| formula | space group | case | functional | remark | result |
|---|---|---|---|---|---|
| GaAl₇P₈ | P3m1, No. 156 | neutral missing P atom (site 4 of 8), 64-atom simulation cell | r2SCAN+D3(BJ) | doubtful: the moment doesn't fit the electron count, so bands are partly filled on this k-mesh | net spin magnetic moment per cell 0.778 Bohr magnetons; maximum local spin moment 0.075 Bohr magnetons |
| orthorhombic BaSi₂ | - | F substituting for Si (site 2 of 3), 1/16 substitution | LDA | - | net spin magnetic moment per cell 0.959 Bohr magnetons; maximum local spin moment 0.098 Bohr magnetons |
| ZnN₄H₈Cl₂ | C2/m, No. 12 | Se substituting for Cl, 1/6 substitution | PBEsol | - | net spin magnetic moment per cell 1 Bohr magnetons; maximum local spin moment 0.464 Bohr magnetons |
| H₂MnOCl₂ | Pnma, No. 62 | P substituting for O, x_P = 25% | PBEsol+U | doubtful: the moment doesn't fit the electron count, so bands are partly filled on this k-mesh | net spin magnetic moment per cell 20.2 Bohr magnetons; maximum local spin moment 4.644 Bohr magnetons |
| CdSiP₂ | I4̄2d, No. 122 | Mn substituting for Cd, 1/10 substitution | mBJ | - | net spin magnetic moment per cell 5 Bohr magnetons; maximum local spin moment 4.065 Bohr magnetons |
| kesterite-type Ag₂ZnGeSe₄ | - | Cl substituting for Se, 1/16 substitution | r2SCAN+rVV10 | - | net spin magnetic moment per cell 1 Bohr magnetons; maximum local spin moment 0.218 Bohr magnetons |
| In₂Ti₂O₇ | C2/m, No. 12 | P substituting for O (2-fold site), 1/21 substitution | SOGGA11 | - | net spin magnetic moment per cell 1 Bohr magnetons; maximum local spin moment 0.325 Bohr magnetons |
| SrZrP2O8 | P-1 | Y substituting for Zr, 1 in 4 | LDA | - | net spin magnetic moment per cell 0.995 Bohr magnetons; maximum local spin moment 0.277 Bohr magnetons |
| Sr₂LaSbO₆ | P2₁/c, No. 14 | neutral missing Sb atom, 40-atom simulation cell | r2SCAN | - | net spin magnetic moment per cell 5 Bohr magnetons; maximum local spin moment 0.759 Bohr magnetons |
| K4AgAuP2 | C2/m | neutral K vacancy, 32-atom cell | r2SCAN | - | net spin magnetic moment per cell 1 Bohr magnetons; maximum local spin moment 0.086 Bohr magnetons |
| Ga₇P₆As | R3, No. 146 | neutral missing Ga atom (site 1 of 3), 28-atom simulation cell | PBEsol | doubtful: the moment doesn't fit the electron count, so bands are partly filled on this k-mesh | net spin magnetic moment per cell 0.671 Bohr magnetons; maximum local spin moment 0.074 Bohr magnetons |
| Rb3FeO3 | C2/m | Sn substituting for Fe, 1 in 6 | PBEsol | - | net spin magnetic moment per cell 4 Bohr magnetons; maximum local spin moment 3.396 Bohr magnetons |
| cinnabar-type HgSe | P3221 | Mo substituting for Hg, 1 in 12 | r2SCAN | doubtful: the moment doesn't fit the electron count, so bands are partly filled on this k-mesh | net spin magnetic moment per cell 2.333 Bohr magnetons; maximum local spin moment 1.995 Bohr magnetons |
| Al₆P₄AsSb | Pm, No. 6 | neutral missing As atom, 48-atom simulation cell | LDA | doubtful: the moment doesn't fit the electron count, so bands are partly filled on this k-mesh | net spin magnetic moment per cell 0.695 Bohr magnetons; maximum local spin moment 0.071 Bohr magnetons |
| β-Li3TaO4 | C2/c | Ge substituting for Ta, 1 in 4 | PBEsol | - | net spin magnetic moment per cell 1 Bohr magnetons; maximum local spin moment 0.265 Bohr magnetons |
| Mg₆S₅Se | C2/m, No. 12 | P substituting for S (site 2 of 3), 1/20 substitution | r2SCAN+D3(BJ)-ATM | - | net spin magnetic moment per cell 1 Bohr magnetons; maximum local spin moment 0.456 Bohr magnetons |
| KAsSe2 | Cc | Cl substituting for Se (site 2 of 4), 1 in 16 | PBEsol | - | net spin magnetic moment per cell 1.001 Bohr magnetons; maximum local spin moment 0.201 Bohr magnetons |
| EuMoO₄ | C2/c, No. 15 | F substituting for O, 1/16 substitution | PBEsol | - | net spin magnetic moment per cell 29 Bohr magnetons; maximum local spin moment 6.498 Bohr magnetons |
| Ga₃P₂As | P3m1, No. 156 | Sn substituting for Ga (site 2 of 6), 1/24 substitution | TASK | doubtful: the moment doesn't fit the electron count, so bands are partly filled on this k-mesh | net spin magnetic moment per cell 0.708 Bohr magnetons; maximum local spin moment 0.094 Bohr magnetons |
| LiNbO₂ | P6₃/mmc, No. 194 | Co substituting for Nb, x_Co = 12.5% | PBEsol+SOC | doubtful: the moment doesn't fit the electron count, so bands are partly filled on this k-mesh | net spin magnetic moment per cell 3.597 Bohr magnetons; maximum local spin moment 2.234 Bohr magnetons; highest atom-resolved orbital moment m_L in absolute value 0.166 Bohr magnetons |
| MnHfAs₂O₈ | I4̄m2, No. 119 | neutral missing O atom (3-fold site), 36-atom simulation cell | PBEsol | not the ground state | net spin magnetic moment per cell 15 Bohr magnetons; maximum local spin moment 4.313 Bohr magnetons |
| Bi₃Te₂S | P3̄m1, No. 164 | W substituting for Bi (next to 3 S), x_W = 4.17% | rVV10 | doubtful: the moment doesn't fit the electron count, so bands are partly filled on this k-mesh | net spin magnetic moment per cell 1.222 Bohr magnetons; maximum local spin moment 0.507 Bohr magnetons |
| chalcopyrite CuGaS₂ | I4̄2d, No. 122 | Zr substituting for Cu, 1/8 substitution | WC | doubtful: the moment doesn't fit the electron count, so bands are partly filled on this k-mesh | net spin magnetic moment per cell 1.669 Bohr magnetons; maximum local spin moment 0.631 Bohr magnetons |
| CsRb₃Zn₂Sn₂ | Pm, No. 6 | Ga substituting for Zn, 1/8 substitution | r2SCAN | - | net spin magnetic moment per cell 1 Bohr magnetons; maximum local spin moment 0.122 Bohr magnetons |
| BiTaO₄ | P1̄, No. 2 | Fe substituting for Ta (site 2 of 2), x_Fe = 12.5% | PBEsol | doubtful: the cell isn't fully relaxed | net spin magnetic moment per cell 3 Bohr magnetons; maximum local spin moment 2.071 Bohr magnetons |
| CuF3 | P6322 | neutral O interstitial, 24-atom cell | MVS | doubtful: the moment doesn't fit the electron count, so bands are partly filled on this k-mesh | net spin magnetic moment per cell 0.551 Bohr magnetons; maximum local spin moment 0.112 Bohr magnetons |
| gamma-GaSe | R3m, No. 160 | Zr substituting for Ga (site 1 of 2), 1/14 substitution | rVV10 | - | net spin magnetic moment per cell 1 Bohr magnetons; maximum local spin moment 0.416 Bohr magnetons |
| Sn₃GeSi₈ | P3m1, No. 156 | neutral missing Sn atom (next to 3 Ge and 1 Sn), 48-atom simulation cell | AM05 | doubtful | net spin magnetic moment per cell 0.134 Bohr magnetons; maximum local spin moment 0.010 Bohr magnetons |
| Ca₂CrPO₇ | Cm, No. 8 | neutral F interstitial defect, 33-atom simulation cell | r2SCAN | - | net spin magnetic moment per cell 2 Bohr magnetons; maximum local spin moment 0.767 Bohr magnetons |
| Cm₃CdO₄ | R3̄m, No. 166 | neutral Cm substituting for Cd, 32-atom simulation cell | PBEsol+U | - | net spin magnetic moment per cell 7.169 Bohr magnetons; maximum local spin moment 6.537 Bohr magnetons |
| ZnTe | F4̄3m, No. 216 | vanadium substituting for Zn, 1/16 substitution | WC | - | net spin magnetic moment per cell 3 Bohr magnetons; maximum local spin moment 2.940 Bohr magnetons |
| HfS3 | P21/m | Ru substituting for S (site 2 of 3), 16.7% Ru | r2SCAN+SOC | doubtful: the moment doesn't fit the electron count, so bands are partly filled on this k-mesh | net spin magnetic moment per cell 1.123 Bohr magnetons; maximum local spin moment 0.873 Bohr magnetons; highest atom-resolved orbital moment m_L in absolute value 0.087 Bohr magnetons |